Calculated properties

r²SCAN+SOC run on ordered NiAs₀.₅Sb₀.₅ (space group P6̄m2), external pressure of 6 GPa finished: DOS near EF (about ±0.2 eV) = 0.405 states/eV per atom, average electron speed at the Fermi level = 6.538 10⁵ m/s